Task: estimate the r2SCAN result for rhombohedral Al9Sr5 [R-3m].
Answer: states at the Fermi level 0.41 per eV per atom

Q: What does r²SCAN+rVV10 give for monoclinic BrIPd [P21/c]?
A: The quadrupole coupling size (Br) is 269 MHz and the highest NQR line (Br) is 136 MHz.